First-principles data

HISS gives Sc2Ni3Rh3B4 in Cmmm (remark: doubtful: the cell and its end members may not have kept one structure) a mixing energy relative to ScRh₃B₂ and ScNi₃B₂ in the P6/mmm structure of 12.77 meV atom⁻¹.